According to GGA-PBEsol, diffusion of the pair of substitutional W and a vacancy on Ta sites along the (11-21) twin boundary in WC-type TaN (remark: not checked against measurements) has a [1-100] migration barrier of 2.72 eV and a [11-2-6] migration barrier of 2.29 eV.

At the r2SCAN with a full core hole level, an O atom (neighbours Ga at 1.92 Å (which has 4 O), Ga at 2.00 Å (4 O), Ga at 2.01 Å (5 O), Ga at 2.34 Å (5 O); 2.07 Å from the defect) at an O vacancy (charge +2; the missing O was bonded to 3 Ga; nearest metals Ga at 1.7 Å, Ga at 2.1 Å, Ga at 2.8 Å, Ga at 3.1 Å and Ga at 3.6 Å) in Ga₂O₃ in the amorphous state (1 eV broadening applied, energy calibrant: measured ZnO peak) (remark: not checked against measurements; a learned potential made the glass; includes a lasting rearrangement of the glass) shows a σ_peak (O K-edge absorption, 1st of 2 peaks) of 1.18 Mb and a maximum cross-section σ_max of O K-edge absorption peak 2 of 2 of 0.78 Mb.

At the PBEsol on rescaled r2SCAN geometries level, I bound to the Ru vacancy in ruthenium aluminide (RuAl) [Pm-3m, #221] (7 Ru and 7 Al neighbouring I, after migration of one Al from its own sublattice to that of Ru, energy to create the vacancy included, I supplied by HI liberating H₂, Ru removed to a pure Ru reservoir) (remark: not checked against measurements) shows a heat of solution without zero-point correction of 3.41 eV and a solution energy E_sol with r²SCAN ZPE of 3.44 eV.

At the rev-vdW-DF2 level, Rh(cyclo[CCHCHCHCH]) on the Rh(100) surface (remark: this method missed its lab check; an adsorbate's ring lies on the surface, and has nearly left its metal) shows an E_form (ref. Rh(s), CH₄(g), H₂(g)) of 4.83 eV.

At the HISS level, substitutional As adjacent to substitutional As in silicon (Si) (total magnetic moment 0 μB for q = +2 and 1 μB for q = +1) (remark: the pair isn't bound at some charges; from an extrapolated curve; such barriers missed their lab check, and real ones can be far lower) shows a classical thermal barrier for electron capture from the 1D configuration-coordinate model, starting charge state +2 of 0.49 eV.

According to r2SCAN ΔSCF on r2SCAN+rVV10 geometries, a surface Ti atom (bonded to 5 N, and to F of the adsorbate; 0.2 Å above the adsorbate-free surface's top heavy atom; one of 3 alike) beside reacted SF4 (split into FS (on Ti) and 3 × F (on Ti)) on clean (100) surface of TiN (surface coverage 0.86 nm⁻²) (remark: its lab check passed, but had no case like this; other products may be lower) has a Ti 2p3/2 core-level shift with respect to the substrate line of 1.00 eV, a Ti 2p3/2 CLS in the initial-state approximation, relative to the substrate peak of 0.89 eV and a relaxation contribution to the Ti 2p3/2 chemical shift with respect to the substrate peak of 0.11 eV.

According to r²SCAN, a Zn atom (bonded to 4 O; 2.81 Å from the defect) at interstitial H (charge +1; as a hydroxyl; nearest metals Ga at 2.4 Å, Ga at 2.5 Å, Zn at 2.8 Å, Zn at 2.8 Å and Ga at 3.0 Å) in amorphous Ga-Zn oxide (Ga:Zn = 1:1) (remark: such values missed their lab check; a learned potential made the glass) has a ⁶⁷Zn NQCC (C_Q) of 17.9 MHz and a η (EFG) of 0.76.

According to r2SCAN ΔSCF on r2SCAN+rVV10 geometries, a Cl atom (bonded to W, and to 2 Ru of the surface) of intact adsorbed WCl5 on Ru(0001), with a quarter layer of O in hcp hollows (2×2) (coverage 0.99 per nm²) (remark: not checked against measurements) has a BE(Cl 2p3/2) + Φ(adsorbate-free surface) − BE(Cl 2p3/2, Cl bonded to H in HCl gas) of -3.29 eV, a Cl 2p3/2 BE shift, initial-state part (adsorbate-free surface WF added, reference: Cl bonded to H in gas-phase HCl) of 1.21 eV and a Cl 2p3/2 BE shift due to final-state effects, referenced to Cl bound to H in HCl vapor (WF of the adsorbate-free surface added to the BE) of -4.50 eV.